DFT results

According to r²SCAN with semicore states, an O atom (bonded to 2 In and 1 Zn at 1.91 to 2.08 Å) in amorphous InGaZnO4 (defect-free, quenched sample 3) (remark: such values missed their lab check; a learned potential made the glass) has a quadrupole coupling C_Q of ¹⁷O of 5.88 MHz.